| compound | symmetry | method | result |
|---|---|---|---|
| palladium silver selenide Pd<sub>7</sub>AgSe<sub>2</sub> | I4/mmm | DFT-r2SCAN | ε<sub>2</sub> at 3 eV excluding the intraband (Drude) term 10; ε<sub>2</sub> at 5 eV excluding the intraband (Drude) term 4.2 |
| ScCo<sub>4</sub>In intermetallic | F-43m | DFT-r2SCAN | ε<sub>2</sub> at 3 eV excluding the intraband (Drude) term 13; ε<sub>2</sub> at 5 eV excluding the intraband (Drude) term 7.6 |
| Hf<sub>2</sub>CoZn intermetallic | P4/mmm | DFT-r2SCAN | ε<sub>2</sub> at 3 eV excluding the intraband (Drude) term 14; ε<sub>2</sub> at 5 eV excluding the intraband (Drude) term 9.3 |
| CaB12 | Fm-3m | DFT-r2SCAN | ε<sub>2</sub> at 0.5 eV excluding the intraband (Drude) term 0.18; ε<sub>2</sub> at 0.75 eV excluding the intraband (Drude) term 2.4; ε<sub>2</sub> at 1 eV excluding the intraband (Drude) term 4.7; ε<sub>2</sub> at 1.25 eV excluding the intraband (Drude) term 19; ε<sub>2</sub> at 1.5 eV excluding the intraband (Drude) term 18; ε<sub>2</sub> at 2 eV excluding the intraband (Drude) term 11 |